Within PBEsol, neutral zirconium on the tungsten site (Zr_W) in Zr₂WMoC₄ [No. 10] (32-atom cell, chemical potentials of the pure elements) is found to have an E_form of -1.47 eV.

A neutral Se-on-Te antisite (site 2 of 2) in Pt5S5Se3Te2 [P3m1] (45-atom cell, from the pure elements) was studied in LDA (remark: doubtful: it includes the strain energy of another functional's geometry), where its E_form equals -0.16 eV.

Within LDA, a neutral carbon monovacancy (v_C) (next to 3 Ti and 3 V) in WTi₂VC₄ [No. 166] (32-atom cell, chemical potentials of the pure elements) (remark: doubtful: it includes the strain energy of another functional's geometry) is found to have an E_form of 0.46 eV.

A neutral Ni vacancy in K2NiBr5 [I4mm] (32-atom cell, from the pure elements) was studied in r²SCAN (remark: doubtful), where its E_form equals 2.43 eV.

A neutral Pb-on-Li antisite in beta-LiPb [Pm-3m] (32-atom cell, Pb-rich) was studied in PET-OMat-S (machine-learned potential), where its E_form equals 0.70 eV.

Within r²SCAN, a neutral silver monovacancy (V_Ag) in RuAgCuO₄ [No. 74] (28-atom cell, chemical potentials of the pure elements) is found to have an E_form of 1.14 eV.

Within SevenNet-l3i5 (machine-learned potential), a neutral strontium monovacancy (V_Sr) (16-fold site) in Sr₃Pd₈Au [No. 12] (36-atom cell, chemical potentials of the pure elements) is found to have an E_form of 2.67 eV.

Neutral interstitial boron (Bᵢ) in UBC [No. 63] (24-atom cell, chemical potentials of the pure elements) was studied in BEEF-vdW (remark: doubtful: it includes the strain energy of another functional's geometry), where its E_form equals 1.49 eV.

Within LDA, neutral oxygen in an interstitial position (Oᵢ) in Ca₂Ir₄NiP₃ [No. 115] (30-atom cell, chemical potentials of the pure elements) (remark: doubtful: it includes the strain energy of another functional's geometry) is found to have an E_form of -1.88 eV.

Within r²SCAN+SOC, a neutral aluminum monovacancy (V_Al) (site 2 of 3) in Ba₂Ag₃ZnAl₄ [No. 115] (40-atom cell, chemical potentials of the pure elements) is found to have an E_form of 0.78 eV.

Within PBEsol, a neutral bismuth monovacancy (V_Bi) in LaNiBi [No. 216] (24-atom cell, chemical potentials of the pure elements) is found to have an E_form of 3.47 eV.

Within optB88-vdW, neutral tin on the palladium site (Sn_Pd) in PdSnS₄ [No. 12] (36-atom cell, chemical potentials of the pure elements) (remark: doubtful: it includes the strain energy of another functional's geometry) is found to have an E_form of 0.01 eV.

Neutral iridium on the copper site (Ir_Cu) in MgIrCuAl [No. 216] (32-atom cell, chemical potentials of the pure elements) was studied in HSE06 (remark: doubtful: it includes the strain energy of another functional's geometry), where its E_form equals -1.31 eV.

Within HSE06, a neutral carbon monovacancy (V_C) (2-fold site) in CaC₄O₄ [No. 141] (36-atom cell, chemical potentials of the pure elements) is found to have an E_form of 1.47 eV.

A neutral sulfur monovacancy (V_S) (next to 3 Sb) in Bi₃SbS₃Te₃ [No. 8] (30-atom cell, chemical potentials of the pure elements) was studied in r²SCAN+D3(BJ), where its E_form equals 1.50 eV.

Within PBEsol, a neutral antimony monovacancy (V_Sb) in La₄SnSb₂ [No. 122] (28-atom cell, chemical potentials of the pure elements) is found to have an E_form of 3.74 eV.